DFT results

## reaction Rh(EtCp)(CO)2* → Rh(CO)2* + (EtCp)* on Rh(111) precovered with 1.3 (EtCp) per nm², surface cell area 1.57 nm²
RPBE//rev-vdW-DF2 results
remark: only an estimate, as no saddle converged
activation barrier relative to the adsorbed reactant: 1.64 eV
apparent activation barrier, referenced to the gas-phase reactant: 0.66 eV

## HCOOH* dissociation to HCOO* and H* on the Ir(211) surface with 1.6 preadsorbed EtCp ligands per nm², surface cell area 1.82 nm²
rev-vdW-DF2 results
remark: this method missed its lab check on clean surfaces' barriers
activation barrier relative to the adsorbed reactant: 0.11 eV
reverse activation energy relative to the separately adsorbed products: 1.32 eV

## the reaction MoO2(acac)2* → MoO2(acac)* + acac* on Mo(110) precovered with 4.6 O per nm², 1.75 nm² cell, acac: acetylacetonate
RPBE//rev-vdW-DF2 results
remark: DFT didn't follow the whole path; further bonds break past the saddle
activation barrier relative to the adsorbed reactant: 0.79 eV
apparent activation barrier, referenced to the gas-phase reactant: -1.22 eV
coverage-induced shift of the transition-state energy from its clean-surface value, both relative to the gas phase: 1.29 eV

## elementary step HCl* → Cl* + H* on the Al-terminated RuAl(100) surface bearing 5.6 pre-adsorbed Cl per nm², surface cell area 1.07 nm²
RPBE//rev-vdW-DF2 results
remark: an adsorbed state may be short-lived; the search may have missed a lower arrangement of the layer
activation barrier relative to the adsorbed reactant: 0.42 eV

## the reaction CH3CH(CH3)OH* → CH3CH(CH2)OH* + H* on Ru(0001) precovered with 1.3 dmpd per nm², 1.59 nm² cell, dmpd: 2,4-dimethylpentadienyl
r²SCAN+rVV10//rev-vdW-DF2 results
remark: the same calculation in rev-vdW-DF2 missed its lab check on clean surfaces' barriers
activation barrier relative to the adsorbed reactant: 0.62 eV